Computed values

Formula; System; Theory; Remark; Result
bare Ru(0001) slab; "reaction Ru(EtCp)2 → C14H17Ru* + H* (by C-H scission; Ru(EtCp)2 = bis(ethylcyclopentadienyl)ruthenium) at a full inhibitor layer of butylsilane (bound by SiH3(nBu) → SiC4H10* + H2; 6.3 per nm²), less one molecule per cell,, 1.57 nm² cell, gas at 10 Pa"; transition-state theory on r2SCAN+rVV10; "not checked against measurements; from a constrained structure, not a true saddle; the reference layer relaxed to a lower form; with estimated vibrations"; "activation energy of the reaction from the adsorbed state, from the local Arrhenius slope at 250 °C 4.48 eV; log10 of the prefactor of the reaction from the adsorbed state in s⁻¹ at 250 °C 12.8; decadic logarithm of the rate coefficient in s⁻¹ for reaction out of the adsorbed state at 250 °C -30.3; log10 of the reaction probability at 250 °C -43.5"
bare Mo(110) slab; "reaction [C6H12BO2]* + MoCl5 → Cl* + [C6H12BO2]MoCl4* at a full inhibitor layer of pinacolborane (bound by HBpin → BC6H12O2* + ½ H2; 2.6 per nm²), 1.54 nm² cell, gas at 10 Pa"; transition-state theory on rev-vdW-DF2//r2SCAN+rVV10; "not checked against measurements; each molecule is taken to wait as the bound ion; from a constrained structure, not a true saddle; the adsorbed precursor is ionized, so this holds only at about one per cell; the top is only an upper limit; the top may be a constrained point on the way into the layer; with estimated vibrations"; "activation energy of the reaction from the adsorbed state, from the local Arrhenius slope at 400 °C 1.43 eV; decadic logarithm of the rate coefficient in s⁻¹ for reaction out of the adsorbed state at 400 °C 1.7"
bare W(110); "reaction C6H9* + H2 → BuCCH + H* at a full inhibitor layer of 1-hexyne (bound by BuCCH → C6H9* + ½ H2; 5.4 per nm²), 1.48 nm² cell, gas at 10 Pa"; transition-state theory on optB88-vdW//r2SCAN+rVV10; "r2SCAN+rVV10 missed its lab check on layers' densities and losses; a barrierless path may exist; a higher saddle may lie on the way; a lower path may exist; the saddle may be that of another motion"; "activation energy of the reaction from the adsorbed state, from the local Arrhenius slope at 250 °C 0.46 eV; decadic logarithm of the rate coefficient in s⁻¹ for reaction out of the adsorbed state at 250 °C 7.3; log10 of the reverse rate constant in s⁻¹ at 250 °C -1.7; log10 of the reaction probability at 250 °C -21.7"
bare cubic TaN(100), distorted; "reaction MoO2(acac)2 → C10H13MoO6* + H* (by C-H scission, on the surface's metal atoms; MoO2(acac)2 = bis(acetylacetonato)dioxomolybdenum), 1.54 nm² cell, gas at 10 Pa"; transition-state theory on r2SCAN+rVV10; "this method missed its lab check on sticking probabilities; a structure isn't fully relaxed; crowded by its periodic images; its electronic state is in doubt; other bonds change too; the adsorbed molecule has a nearly broken bond; the ideal slab's distortion is peculiar to this cell"; "activation energy of the reaction from the adsorbed state, from the local Arrhenius slope at 250 °C 0.43 eV; log10 of the prefactor of the reaction from the adsorbed state in s⁻¹ at 250 °C 11.9; decadic logarithm of the rate coefficient in s⁻¹ for reaction out of the adsorbed state at 250 °C 7.8"
2×1-reconstructed Si(100) with both atoms of each dimer terminated by one Cl apiece; reaction Cl* + HfCp(NMe2)3 → NMe2* + Hf(C5H5)Cl(NMe2)2 (HfCp(NMe2)3 = (cyclopentadienyl)tris(dimethylamido)hafnium), 1.18 nm² cell, gas at 10 Pa; transition-state theory on optB88-vdW//r2SCAN+rVV10; "r2SCAN+rVV10 missed its lab check on sticking probabilities; a lower path may exist; an electron probably moves on adsorption"; "activation energy of the reaction from the adsorbed state, from the local Arrhenius slope at 250 °C 1.23 eV; decadic logarithm of the rate coefficient in s⁻¹ for reaction out of the adsorbed state at 250 °C -1.0"
native cobalt oxide, modelled as wurtzite CoO(0001) with 5.7 bridging OH/nm²; reaction Hf(NO3)4 → Hf(NO3)3* + NO3*, 1.40 nm² cell, gas at 10 Pa; transition-state theory on rev-vdW-DF2//r2SCAN+rVV10; "this method missed its lab check on sticking probabilities; a lower path may exist; includes a rearrangement of the surface; the adsorbed molecule has a nearly broken bond; this method nearly closes the oxide's gap"; "activation energy of the reaction from the adsorbed state, from the local Arrhenius slope at 250 °C 0.82 eV; decadic logarithm of the rate coefficient in s⁻¹ for reaction out of the adsorbed state at 250 °C 3.4; log10 of the site-normalised forward rate (s⁻¹) at 250 °C, reverse step neglected 3.3"
bare Cu(110) slab; "reaction Ru(tmm)(CO)3 → Ru(tmm)(CO)2* + CO* (Ru(tmm)(CO)3 = tricarbonyl(trimethylenemethane)ruthenium) at a full inhibitor layer of aniline (bound by aniline → C6H6N* + ½ H2; 3.7 per nm²), 1.08 nm² cell, gas at 10 Pa"; transition-state theory on r2SCAN+rVV10; "not checked against measurements; from a constrained structure, not a true saddle; with estimated vibrations"; "activation energy of the reaction from the adsorbed state, from the local Arrhenius slope at 250 °C 1.16 eV; log10 of the prefactor of the reaction from the adsorbed state in s⁻¹ at 250 °C 12.5; decadic logarithm of the rate coefficient in s⁻¹ for reaction out of the adsorbed state at 250 °C 1.3; log10 of the reverse rate constant in s⁻¹ at 250 °C 6.3; log10 of the site-normalised forward rate (s⁻¹) at 250 °C, reverse step neglected -6.9"
HfO2 (amorphous, 6.7 surface F per nm²); "reaction Ru(tmm)(CO)3 → Ru(tmm)(CO)2* + CO (Ru(tmm)(CO)3 = tricarbonyl(trimethylenemethane)ruthenium) at a full inhibitor layer of aniline (bound by aniline → aniline*; 3.3 per nm²), 1.19 nm² cell, gas at 10 Pa"; transition-state theory on r2SCAN+rVV10; "not checked against measurements; from a constrained structure, not a true saddle; one patch of a glass that a learned potential made; the slab has a lower form; with estimated vibrations"; "activation energy of the reaction from the adsorbed state, from the local Arrhenius slope at 250 °C 2.51 eV; log10 of the prefactor of the reaction from the adsorbed state in s⁻¹ at 250 °C 12.7; decadic logarithm of the rate coefficient in s⁻¹ for reaction out of the adsorbed state at 250 °C -11.5; log10 of the reverse rate constant in s⁻¹ at 250 °C 7.1; log10 of the reaction probability at 250 °C -24.2"
bare TiN(100); "reaction C4H7O* + H2O → butanal + OH* at a full inhibitor layer of butanal (bound by butanal → C4H7O* + ½ H2; 5.6 per nm²), 1.78 nm² cell, gas at 10 Pa"; transition-state theory on optB88-vdW//r2SCAN+rVV10; "r2SCAN+rVV10 missed its lab check on layers' densities and losses; includes a rearrangement of the surface"; "activation energy of the reaction from the adsorbed state, from the local Arrhenius slope at 250 °C 0.59 eV; decadic logarithm of the rate coefficient in s⁻¹ for reaction out of the adsorbed state at 250 °C 8.0"
chlorine-functionalized SiO2(101) in the α-cristobalite phase with 4.9 Cl per nm²; reaction Cl* + HfCp(NMe2)3 → NMe2* + Hf(C5H5)Cl(NMe2)2 (HfCp(NMe2)3 = (cyclopentadienyl)tris(dimethylamido)hafnium), 1.63 nm² cell, gas at 10 Pa; transition-state theory on ωB97M-V//r2SCAN+rVV10; "r2SCAN+rVV10 missed its lab check on sticking probabilities; a lower path may exist"; "activation energy of the reaction from the adsorbed state, from the local Arrhenius slope at 250 °C 0.83 eV; decadic logarithm of the rate coefficient in s⁻¹ for reaction out of the adsorbed state at 250 °C 2.5; log10 of the reverse rate constant in s⁻¹ at 250 °C -5.5; log10 of the reaction probability at 250 °C -9.9"
model Ru native oxide: disordered RuO2 overlayer on Ru(0001), 3.8 OH per nm²; "reaction MoCl5 → MoCl4* + Cl* at a full inhibitor layer of acetylacetone (enol) (bound by Hacac + OH* → C5H7O2* + H2O; 2.5 per nm²), 1.57 nm² cell, gas at 10 Pa"; transition-state theory on r2SCAN+rVV10; "not checked against measurements; one patch of a glass that a learned potential made; with estimated vibrations"; "activation energy of the reaction from the adsorbed state, from the local Arrhenius slope at 400 °C 0.70 eV; log10 of the prefactor of the reaction from the adsorbed state in s⁻¹ at 400 °C 13.2; decadic logarithm of the rate coefficient in s⁻¹ for reaction out of the adsorbed state at 400 °C 8.0; log10 of the reverse rate constant in s⁻¹ at 400 °C 4.7; log10 of the site-normalised forward rate (s⁻¹) at 400 °C, reverse step neglected 4.1"
Al2O3 (amorphous, bare surface); "reaction [C6H5N]H* + Ru(EtCp)2 → [C6H5N]Ru(EtCp)* + EtCpH (Ru(EtCp)2 = bis(ethylcyclopentadienyl)ruthenium) at a full inhibitor layer of aniline (bound by aniline → C6H6N* + H*; 2.7 per nm²), less one molecule per cell,, 1.11 nm² cell, gas at 10 Pa"; transition-state theory on HSE06-D3(BJ)//r2SCAN+rVV10; "not checked against measurements; crowded by its periodic images; one patch of a glass that a learned potential made; with estimated vibrations"; "activation energy of the reaction from the adsorbed state, from the local Arrhenius slope at 250 °C 3.93 eV; decadic logarithm of the rate coefficient in s⁻¹ for reaction out of the adsorbed state at 250 °C -24.2"